DFT results

r²SCAN gives a neutral Bi_{Sn} center in LaSnBi2 [P4/mmm, #123] (32-atom supercell, referenced to the pure elements) a defect formation enthalpy ΔH_f of -0.14 eV.
PBEsol gives a neutral V_{Ir} center (next to 9 Ir and 3 Rh) in Ir4Rh [R-3m, #166] (35-atom host supercell, Rh-rich regime) a defect formation enthalpy ΔH_f of 1.95 eV.